Calculated properties

HSE06 hybrid DFT gives InB₃P₃As in P3m1, No. 156 an electronic DOS in a window of about ±0.2 eV centered on the Fermi energy of 0.147 states/eV per atom.
mBEEF predicts that ScYO₃ in R3̄, No. 148 has a cell volume per atom of 13 Å^3/atom.
HSE06 hybrid DFT predicts that CuAl₃As₂Se₂ in P4̄m2, No. 115 (with the lattice vectors of CuAl₃As₂Te₂) has a computed bandgap of 1.5 eV.
PET-OMAD-S (machine-learned potential) gives In2Al2N3Sb in Pmm2 a cell volume per atom of 18 Å^3/atom.
r2SCAN meta-GGA predicts that HfV₃P₂ in I4mm, No. 107 (remark: without LO-TO splitting) has a highest phonon wavenumber at q = 0 (without LO–TO splitting) of 425 cm-1.
HSE06 hybrid DFT predicts that Ruddlesden-Popper Ba2SnO4 in I4/mmm (-1.6% biaxial strain in the (001) plane) has a computed bandgap of 4.5 eV.
HSE06 hybrid DFT predicts that NbVFe in Imma, No. 74 ((010)-plane biaxial strain: -1.2%) has a cell volume per atom of 13 Å^3/atom.
DFT (PBEsol) predicts that AuGaSnS₄ in I4̄, No. 82 (with the lattice vectors of AgGaSnS₄) has a computed lowest direct bandgap of 0.799 eV.